DFT results

## Rb2TiO3 (rubidium metatitanate) in Cmce
r²SCAN+U results
magnetic moment: 0.00 μB/atom

## Be3AlPSe3 in R3m
HSE06 results
magnetic moment: 0.00 μB/atom